Computed values

crystal; space group; system; theory; volume per atom [Å^3/atom]
ordered Cd0.75Zn0.25S0.5Se0.5; Cm; -; Stillinger-Weber (force field); 25.0
Sr2ZrSnO6; Fm-3m; -; GGA-PBEsol; 13.7
Pd2Pt3Ni3; Pmmm; -; EAM (force field); 13.3
SnGeSiS6; Cc; -3% biaxial strain in the (001) plane; r²SCAN; 23.7